Calculated properties

Formula  Space group  System  Functional  Remark  Result
Sr3PbO4  Pm-3m  -  WC  -  formation energy -2.53 eV atom⁻¹
Zr7TaC4N4  Pm  neutral C monovacancy (site 3 of 4), 32-atom supercell, referenced to the pure elements  HSE  doubtful: it includes the strain energy of another functional's geometry  defect formation enthalpy ΔH_f 0.59 eV
BiSb7  R3m  -  r²SCAN  -  volume 32.4 Å3/atom
Ca2CdI6  C2/m  sheet, 1 layer  HISS  -  IP 7.62 eV
Sr3BiO6  R-3  neutral Sr-on-Bi antisite (site 2 of 2), 40-atom cell, from the pure elements  HSE  doubtful: it includes the strain energy of another functional's geometry  defect formation enthalpy ΔH_f 4.74 eV
(010) Cu2GeS2Se surface  Imm2  5.6 Å thick film  r²SCAN  -  calculated band-gap energy 0.38 eV
LaSn2O6  I-42m  -  MACE-MPA-0 (machine-learned potential)  -  formation energy -2.02 eV atom⁻¹
Pt2Ni2Cu5Al  C2  (100) surface, 6.3 Å film  r²SCAN  -  density of states N(E) averaged over approximately E_F ± 0.2 eV 0.553 states/eV per atom